Task: estimate the r2SCAN+rVV10 result for a single Al adatom at a triangular-microfacet step edge (B step) on the (111) face of Rh (remark: the slab's magnetism may be an artefact).
Answer: energy at the step's foot relative to the terrace -0.880 eV

Q: What does r2SCAN+rVV10 give for a single zinc adatom at a close-packed step of Al(100)?
A: The energy at the step's foot relative to the terrace is -0.156 eV.

Q: What does PBEsol give for a single manganese adatom at a close-packed step of Pt(100)?
A: The energy at the step's foot relative to the terrace is -0.252 eV.